Calculated properties

When LiCd<sub>2</sub>GaS<sub>4</sub> (I-42m, no. 121) (-1.5% biaxial strain in the (001) plane) is calculated with HSE06, the softest optical mode frequency at q = 0 (negative if unstable) is 69.28 cm⁻¹.